| Formula | Symmetry | Case | Theory | Remark | Result | measured |
|---|---|---|---|---|---|---|
| β-Nb₂C | - | Mn(Nb) defect, substituted fraction x = 1/18 | DFT-r2SCAN | - | lattice parameter a 5.405 Å; c 4.935 Å; mean dopant–neighbour distance over the 3 closest atoms 2.107 Å; change in average atomic volume -1.164 % | - |
| InCrO₂ | R3̄m | Hg(In) defect, substituted fraction x = 1/7 | DFT-PBEsol | - | lattice parameter a 2.966 Å; c 19.80 Å; mean dopant–neighbour distance over the 2 closest atoms 2.438 Å; change in average atomic volume -0.214 % | - |
| BaMg₂FeH₈ | P3̄m1 | Ga(Mg) defect, substituted fraction x = 1/6 | DFT-r2SCAN | - | lattice parameter a 4.479 Å; c 6.993 Å; average distance from the impurity site to its closest neighbour 1.713 Å; change in average atomic volume -1.190 % | - |
| Hf₂MnIr | P4/mmm | Ni(Ir) defect, substituted fraction x = 1/8 | DFT-r2SCAN | - | lattice parameter a 3.198 Å; c 6.376 Å; mean dopant–neighbour distance over the 8 closest atoms 2.787 Å; change in average atomic volume -0.474 % | - |
| TaSn₄S₆Se₄ | P3m1 | In(Sn) defect (site 2 of 4), substituted fraction x = 1/12 | r²SCAN+D3(BJ) | - | lattice parameter a 3.664 Å; c 30.12 Å; mean dopant–neighbour distance over the 6 closest atoms 2.616 Å; change in average atomic volume -0.642 % | - |
| Fe5Ge3 | C2/c | - | DFT-r2SCAN | - | lattice parameter a 10.78 Å; lattice constant b 6.912 Å; c 6.429 Å | - |
| YVO₄ | I4₁/amd | Pt(V) defect, x_Pt = 25% | DFT-r2SCAN | - | lattice parameter a 7.132 Å; c 6.446 Å; mean dopant–neighbour distance over the 4 closest atoms 1.874 Å; change in average atomic volume 2.417 % | - |
| åkermanite-type Sr₂CuSi₂O₇ | - | K(Sr) defect, substituted fraction x = 1/8 | DFT-r2SCAN | - | lattice parameter a 8.079 Å; c 5.115 Å; mean dopant–neighbour distance over the 8 closest atoms 2.853 Å; change in average atomic volume 0.176 % | - |
| Ti2Rh | Cmcm | - | DFT-r2SCAN | - | lattice parameter a 3.112 Å; lattice constant b 13.36 Å; c 4.390 Å; volumetric mass density 7.227 g/cm3; mean NN distance 2.674 Å; shortest interatomic distance d_min 2.674 Å | Ti2Rh (phase not stated): density = 6.76 g/cm³ |
| CdZn₂STe₂ | P3m1 | - | DFT-r2SCAN | - | lattice parameter a 4.276 Å; c 10.40 Å | - |
| TiCoPtAl | R3m | Nb substituting for Ti, 1 in 8 | DFT-r2SCAN | - | lattice parameter a 4.305 Å; c 10.53 Å; mean dopant–neighbour distance over the 8 closest atoms 2.653 Å; change in average atomic volume 1.001 % | - |
| Hf₄SiN₂ | Cmcm | Ge(Si) defect, substituted fraction x = 1/4 | DFT-r2SCAN | - | lattice parameter a 3.377 Å; lattice constant b 10.82 Å; c 11.29 Å; mean dopant–neighbour distance over the 6 closest atoms 2.673 Å; change in average atomic volume 0.406 % | - |
| GaAl₄P₄As | I4̄ | - | DFT-r2SCAN | - | lattice parameter a 8.716 Å; c 5.513 Å | - |
| VAu3 | P63/mmc | - | DFT-PBEsol | not the ground state | lattice parameter a 5.729 Å; c 4.609 Å; volumetric mass density 16.27 g/cm3; mean NN distance 2.819 Å; shortest interatomic distance d_min 2.818 Å | - |
| Sr₄HgSn₂ | R3̄m | Bi(Sn) defect, substituted fraction x = 1/8 | DFT-r2SCAN | - | lattice parameter a 5.676 Å; c 27.82 Å; mean dopant–neighbour distance over the 8 closest atoms 3.522 Å; change in average atomic volume -0.158 % | - |
| Ca₂YAu₂AgIn₃ | Cm | Hf(Ca) defect, substituted fraction x = 1/6 | DFT-r2SCAN | - | lattice parameter a 7.907 Å; lattice constant b 13.68 Å; c 3.797 Å; mean dopant–neighbour distance over the 11 closest atoms 3.123 Å; change in average atomic volume -2.051 % | - |
| UAsS | I4/mmm | - | DFT-PBEsol | - | lattice parameter a 3.820 Å; c 15.67 Å; volumetric mass density 10.02 g/cm3; mean NN distance 2.714 Å; shortest interatomic distance d_min 2.701 Å | UAsS (PbFCl type, P4/nmm): density = 9.326 g/cm³ (X-ray diffraction) |
| In₃Al₂AsSb₄ | I4̄m2 | Se(As) defect, substituted fraction x = 1/5 | DFT-r2SCAN | - | lattice parameter a 4.474 Å; c 31.46 Å; mean dopant–neighbour distance over the 4 closest atoms 2.682 Å; change in average atomic volume 0.736 % | - |
| YHfIr₂ | P4/mmm | - | DFT-r2SCAN | - | lattice parameter a 3.215 Å; c 7.219 Å | - |
| LiFeC₂O₆ | R3̄ | H(O) defect, substituted fraction x = 1/24 | DFT-r2SCAN | not the ground state | lattice parameter a 4.638 Å; c 15.02 Å; average distance from the impurity site to its closest neighbour 1.106 Å; change in average atomic volume 1.064 % | - |
| EuZn₂Sb₂ | P3̄m1 | Cu(Zn) defect, biaxially strained by -2% in the ordered crystal's own (0001) plane, 1 out of 12 | DFT-PBEsol | - | lattice parameter a 4.388 Å; c 7.374 Å; mean dopant–neighbour distance over the 4 closest atoms 2.635 Å; change in average atomic volume -0.253 % | - |
| CuGa₃P₂Te₂ | P4̄m2 | - | DFT-HSE06 | - | lattice parameter a 4.026 Å; c 11.70 Å; volumetric mass density 5.167 g/cm3; mean NN distance 2.457 Å; average distance from P to its 4 nearest neighbors 2.404 Å | - |
| MgPt₅Pd₂ | I4/mmm | - | DFT-r2SCAN | - | lattice parameter a 3.910 Å; c 15.81 Å; volumetric mass density 16.66 g/cm3; mean NN distance 2.758 Å; shortest interatomic distance d_min 2.758 Å | - |
| SrP | P-62m | S substituting for P (site 1 of 2), 1 in 18 | DFT-r2SCAN | - | lattice parameter a 8.055 Å; c 6.093 Å; average distance from the impurity site to its closest neighbour 2.775 Å; change in average atomic volume 0.138 % | - |